{"formula": "CsPdH3", "sg": "No. 71", "xc": "DD-r2SCANH with spin-orbit coupling", "calculated Eg [eV]": 4.30}
{"formula": "nickel phosphorus triselenide", "sg": "No. 12", "xc": "HSE06 hybrid DFT", "calculated Eg [eV]": 2.42, "lab value": "optical gap 1.2 eV"}
{"formula": "K3LiSi4", "sg": "No. 14", "xc": "HSE06 hybrid DFT", "calculated Eg [eV]": 2.00}
{"formula": "Mn3FeNi6", "sg": "No. 12", "xc": "r2SCAN meta-GGA", "calculated Eg [eV]": 0.00}